DFT results

When fcc Cu is calculated with PBEsol, the incompressibility is 165 GPa. Experiment gives it a bulk modulus of 140 GPa (fcc).
When marcasite RuP<sub>2</sub> is calculated with PET-MAD-S 1.6 (machine-learned potential), the average κ<sub>L</sub> at 300 K is 23.20 W m-1 K-1 and the directionally averaged lattice thermal conductivity at 300 K without isotope scattering is 24.60 W m-1 K-1.